## Al<sub>2</sub>SiO<sub>4</sub>F<sub>2</sub> (No. 62)
r2SCAN results
maximum phonon frequency: 1052 1/cm
highest Γ-point LO phonon wavenumber: 1052 1/cm
phonon band center: 499 1/cm
first-moment Debye temperature: 958 K
largest phonon band gap: 132 1/cm
zero-point vibrational energy: 92.8 meV atom⁻¹

## C<sub>12</sub>H<sub>24</sub>Cl<sub>2</sub>CuMn<sub>2</sub>N<sub>4</sub>O<sub>8</sub> (No. 2)
r2SCAN+rVV10 results
maximum phonon frequency: 3433 1/cm
highest Γ-point LO phonon wavenumber: 3433 1/cm
phonon band center: 1116 1/cm
first-moment Debye temperature: 2142 K
largest phonon band gap: 1332 1/cm
zero-point vibrational energy: 207.6 meV atom⁻¹

## Ta3P6TeO24 (R3)
r2SCAN results
remark: may be too low, without LO-TO splitting
maximum phonon frequency: 1205 1/cm

## CaMg<sub>30</sub>VO<sub>32</sub> (No. 123)
r2SCAN+U results
maximum phonon frequency: 717 1/cm
highest Γ-point LO phonon wavenumber: 700 1/cm
phonon band center: 393 1/cm
first-moment Debye temperature: 754 K
largest phonon band gap: 8 1/cm
zero-point vibrational energy: 73.1 meV atom⁻¹

## K2Fe(SO4)2·2H2O (P-1)
r2SCAN+U results
maximum phonon frequency: 3656 1/cm
highest Γ-point LO phonon wavenumber: 3656 1/cm
phonon band center: 705 1/cm
first-moment Debye temperature: 1353 K
largest phonon band gap: 1766 1/cm
zero-point vibrational energy: 131.2 meV atom⁻¹

## Ag2BiAsSe4 (Imma)
r2SCAN results
remark: has imaginary modes; may be too low, without LO-TO splitting
maximum phonon frequency: 186 1/cm

## Hf7ZrO16 (P-1)
r2SCAN results
maximum phonon frequency: 803 1/cm
highest Γ-point LO phonon wavenumber: 803 1/cm
phonon band center: 369 1/cm
first-moment Debye temperature: 709 K
largest phonon band gap: 0 1/cm
zero-point vibrational energy: 68.7 meV atom⁻¹

## europium diiodide (No. 14)
r2SCAN+rVV10 results
maximum phonon frequency: 135 1/cm
highest Γ-point LO phonon wavenumber: 135 1/cm
phonon band center: 73 1/cm
first-moment Debye temperature: 141 K
largest phonon band gap: 0 1/cm
zero-point vibrational energy: 13.7 meV atom⁻¹

## ZnMnGa<sub>4</sub>Se<sub>8</sub> (No. 81)
r2SCAN+rVV10 results
maximum phonon frequency: 273 1/cm
phonon band center: 161 1/cm
first-moment Debye temperature: 308 K
largest phonon band gap: 6 1/cm
zero-point vibrational energy: 29.9 meV atom⁻¹
specific heat c<sub>v</sub> at 298 K: 0.319 J/(g K)

## K2GeF6 (P63mc)
r2SCAN results
maximum phonon frequency: 641 1/cm
highest Γ-point LO phonon wavenumber: 641 1/cm
phonon band center: 269 1/cm
first-moment Debye temperature: 516 K
largest phonon band gap: 98 1/cm
zero-point vibrational energy: 50.0 meV atom⁻¹

## LiMgAlF<sub>6</sub> (No. 150)
r2SCAN results
maximum phonon frequency: 724 1/cm
highest Γ-point LO phonon wavenumber: 724 1/cm
phonon band center: 355 1/cm
first-moment Debye temperature: 680 K
largest phonon band gap: 39 1/cm
zero-point vibrational energy: 65.9 meV atom⁻¹

## calcium dioxide (No. 71)
r2SCAN results
maximum phonon frequency: 903 1/cm
phonon band center: 329 1/cm
first-moment Debye temperature: 631 K
largest phonon band gap: 381 1/cm
zero-point vibrational energy: 61.1 meV atom⁻¹
specific heat c<sub>v</sub> at 298 K: 0.835 J/(g K)